Computed values

We ran r2SCAN meta-GGA on Hf2Pd9Sn [P4/mmm, No. 123] and found that its average Bader volume per Hf atom is 12.4 Å3, its average Bader volume per Pd atom is 16.6 Å3 and its average Bader volume per Sn atom is 15.9 Å3.

When CsBrO4 [I4_1/amd, No. 141] is calculated with r2SCAN shifted to the HSE06 gap, the optical absorption edge at 1 μm⁻¹ (direct transitions only) is 6.30 eV, the calculated optical absorption onset relative to Eg is 0.70 eV, the optical absorption edge at 10 μm⁻¹ (direct transitions only) is 6.99 eV, the direct optical absorption coefficient α at λ = 589 nm is 0.00 per μm and the η_max of an ideal 0.5 μm thick solar cell (direct transitions only) is 0.0 %.

We ran r2SCAN meta-GGA on Y2Au4InAl3 [P-4m2, No. 115] and found that its Y 4d PDOS at EF (states/eV/Y atom) is 0.92, its Au 5d PDOS at EF (states/eV/Au atom) is 0.10, its In 5s PDOS at EF (states/eV/In atom) is 0.030, its In 5p PDOS at EF (states/eV/In atom) is 0.32 and its Al 3p PDOS at EF (states/eV/Al atom) is 0.43.

We ran r2SCAN+rVV10 shifted to the HSE06 gap on K2IF [P4/nmm, No. 129] and found that its ordinary refractive index at 589 nm is 1.68 and its nc(589 nm) is 1.66.

When La2TaRh3As4 [P-4m2, No. 115] is calculated with r2SCAN meta-GGA, the bulk modulus B is 135 GPa.

When SrNiZrS3 [Cmcm, No. 63] is calculated with r2SCAN meta-GGA, the formation energy from the elements is -1.74 eV/atom.

When UNi2SiC [Cmcm, No. 63] is calculated with r2SCAN meta-GGA, the electron occupation of the 6d subshell per uranium atom is 2.9, the electron occupation of the 5f subshell per uranium atom is 2.8, the mean energy of the filled uranium 5f states measured from the Fermi level is -0.89 eV, the electron occupation of the 3d subshell per nickel atom is 8.8, the mean energy of the filled nickel 3d states measured from the Fermi level is -2.51 eV and the electron occupation of the 3p subshell per silicon atom is 2.9.

We ran r2SCAN meta-GGA on Rh5Ir4Zn [P4/mmm] and found that its avg. Bader charge (Rh) is 0.00 e, its avg. Bader charge (Ir) is -0.10 e and its avg. Bader charge (Zn) is 0.38 e.